DFT results

rev-vdW-DF2 gives one Zn adatom on Si(111):F (one F on each surface Si) (remark: the same calculation in r2SCAN+rVV10 missed its lab check on metal adatoms; an idealized termination) an adsorption energy relative to the free atom (negative = bound) of -0.099 eV. PBEsol gives a Mg monomer on Re(0001) (remark: the same calculation in r2SCAN+rVV10 missed its lab check on metal adatoms) an adsorption energy relative to the free atom (negative = bound) of -2.441 eV. rev-vdW-DF2 predicts that a single Pd adatom on clean InP(110) (remark: the same calculation in r2SCAN+rVV10 missed its lab check on metal adatoms; the adatom is metastable, as it's lower once it enters or rearranges the surface; it lies within the top layers, so is no ordinary adatom) has an adsorption energy relative to the free atom (negative = bound) of -3.465 eV. RPBE gives a Nb monomer on Cu(111) (remark: the same calculation in r2SCAN+rVV10 missed its lab check on metal adatoms) an adsorption energy relative to the free atom (negative = bound) of -2.963 eV.